compound  space group  case  method  near-Fermi-level density of states (DOS, window half-width ≈ 0.2 eV) [states/eV per atom]
(1 1 0) tetragonal Hf2NbGa surface  #123  12.1 Å film  HISS  0.806